{"compound": "Ba2CuP2", "space_group": "#12", "system": "(201) slab", "method": "r²SCAN+rVV10", "work function φ [eV]": 2.19}
{"compound": "TiW4", "space_group": "I4/mmm", "system": "(105) surface", "method": "r2SCAN", "work function φ [eV]": 4.86}